Calculated properties

Calculations on In₂SiS₃ (space group P1̄, triclinic) (gap: G0W0, wavelength: 589, thickness: 500) with r2SCAN with independent particles and G0W0's gap, at 589 nm yield a refractive index at 589 nm, if that lies below the direct gap of 3.01 and a birefringence at 589 nm, if that lies below the direct gap of 0.300.
With r2SCAN with independent particles and HSE06's gap, at 589 nm, we obtain for Ca₃PbSe₄ (space group Pmmm, orthorhombic) (gap: HSE06, wavelength: 589, thickness: 500) a refractive index at 589 nm, if that lies below the direct gap of 2.93 and a birefringence at 589 nm, if that lies below the direct gap of 0.570.
With r2SCAN with independent particles and HSE06's gap, at 589 nm, we obtain for Cs₂SiS₃ (space group C2/m, monoclinic) (gap: HSE06, wavelength: 589, thickness: 500) a refractive index at 589 nm, if that lies below the direct gap of 1.93 and a birefringence at 589 nm, if that lies below the direct gap of 0.100.
With r2SCAN with independent particles and HSE06's gap, at 589 nm, we obtain for ordered Mg₀.₅Cd₀.₅Se (space group P4̄m2, tetragonal) (gap: HSE06, wavelength: 589, thickness: 500) a refractive index at 589 nm, if that lies below the direct gap of 2.42 and a birefringence at 589 nm, if that lies below the direct gap of 0.008.
Calculations on BaSr2O3 (space group P-3m1) (gap: HSE06, wavelength: 589, thickness: 500) with r2SCAN with independent particles and HSE06's gap, at 589 nm yield a refractive index at 589 nm, if that lies below the direct gap of 1.90 and a birefringence at 589 nm, if that lies below the direct gap of 0.002.
Calculations on inverse spinel Zn2SnO4 (space group Imma) (gap: HSE06, wavelength: 589, thickness: 500) with r2SCAN with independent particles and HSE06's gap, at 589 nm yield a refractive index at 589 nm, if that lies below the direct gap of 1.97 and a birefringence at 589 nm, if that lies below the direct gap of 0.036.
With r2SCAN with independent particles and HSE06's gap, at 589 nm, we obtain for Sr₂₄Hf₆O₃₅Te (space group P1, triclinic) (gap: HSE06, wavelength: 589, thickness: 500) a refractive index at 589 nm, if that lies below the direct gap of 1.97 and a birefringence at 589 nm, if that lies below the direct gap of 0.047.
With r2SCAN with independent particles and HSE06's gap, at 589 nm, we obtain for BaZn2O3 (space group Immm) (gap: HSE06, wavelength: 589, thickness: 500) a refractive index at 589 nm, if that lies below the direct gap of 2.05 and a birefringence at 589 nm, if that lies below the direct gap of 0.011.
Calculations on Cs₂BaP₂O₇ (space group P2₁/c, monoclinic) (gap: G0W0, wavelength: 589, thickness: 500) with r2SCAN+rVV10 with independent particles and G0W0's gap, at 589 nm yield a refractive index at 589 nm, if that lies below the direct gap of 1.59 and a birefringence at 589 nm, if that lies below the direct gap of 0.023.
Calculations on Sr3WO6 (space group P21/c) (gap: HSE06, wavelength: 589, thickness: 500) with r2SCAN with independent particles and HSE06's gap, at 589 nm yield a refractive index at 589 nm, if that lies below the direct gap of 2.03 and a birefringence at 589 nm, if that lies below the direct gap of 0.021.
With r2SCAN with independent particles and HSE06's gap, at 589 nm, we obtain for Mg₃TeO₆ (space group R3̄, rhombohedral) (gap: HSE06, wavelength: 589, thickness: 500) a refractive index at 589 nm, if that lies below the direct gap of 1.76 and a birefringence at 589 nm, if that lies below the direct gap of 0.004.
With r2SCAN with independent particles and HSE06's gap, at 589 nm, we obtain for ScIn(BO₃)₂ (space group R3̄, rhombohedral) (gap: HSE06, wavelength: 589, thickness: 500) a refractive index at 589 nm, if that lies below the direct gap of 1.84 and a birefringence at 589 nm, if that lies below the direct gap of 0.073.
With r2SCAN+U with independent particles and r2SCAN+U's gap, at 589 nm, we obtain for Ba₈LaCr₇F₄₀ (space group P1, triclinic) (gap: own, wavelength: 589, thickness: 500) a refractive index at 589 nm, if that lies below the direct gap of 1.64 and a birefringence at 589 nm, if that lies below the direct gap of 0.021.
With r2SCAN with independent particles and HSE06's gap, at 589 nm, we obtain for YVO₄ (space group I4₁/amd, tetragonal) (gap: HSE06, wavelength: 589, thickness: 500) a refractive index at 589 nm, if that lies below the direct gap of 2.08 and a birefringence at 589 nm, if that lies below the direct gap of 0.182.
Calculations on BiO(CH4N2)(CH4PO3N2)(CH5PO3N2)2(OH)2 (space group P1) (gap: HSE06, wavelength: 589, thickness: 500) with r2SCAN with independent particles and HSE06's gap, at 589 nm yield a refractive index at 589 nm, if that lies below the direct gap of 1.73 and a birefringence at 589 nm, if that lies below the direct gap of 0.238.
Calculations on Ba₂Si₅N₈ (space group Pmn2₁, orthorhombic) (gap: HSE06, wavelength: 589, thickness: 500) with r2SCAN with independent particles and HSE06's gap, at 589 nm yield a refractive index at 589 nm, if that lies below the direct gap of 2.14 and a birefringence at 589 nm, if that lies below the direct gap of 0.017.
Calculations on Si₆O₁₁(C₄H₁₀N₂)(OH)₂ (space group C2/c, monoclinic) (gap: HSE06, wavelength: 589, thickness: 500) with r2SCAN with independent particles and HSE06's gap, at 589 nm yield a refractive index at 589 nm, if that lies below the direct gap of 1.48 and a birefringence at 589 nm, if that lies below the direct gap of 0.011.
Calculations on BaC2O2N2 (space group R-3c) (gap: HSE06, wavelength: 589, thickness: 500) with r2SCAN+rVV10 with independent particles and HSE06's gap, at 589 nm yield a refractive index at 589 nm, if that lies below the direct gap of 1.82 and a birefringence at 589 nm, if that lies below the direct gap of 0.313.
Calculations on monoclinic Gd₂MoO₆ (gap: HSE06, wavelength: 589, thickness: 500) with r2SCAN+U with independent particles and HSE06's gap, at 589 nm yield a refractive index at 589 nm, if that lies below the direct gap of 2.22 and a birefringence at 589 nm, if that lies below the direct gap of 0.105.
With r2SCAN with independent particles and HSE06's gap, at 589 nm, we obtain for Ca₃TeO₆ (space group P2₁/c, monoclinic) (gap: HSE06, wavelength: 589, thickness: 500) a refractive index at 589 nm, if that lies below the direct gap of 1.84 and a birefringence at 589 nm, if that lies below the direct gap of 0.018.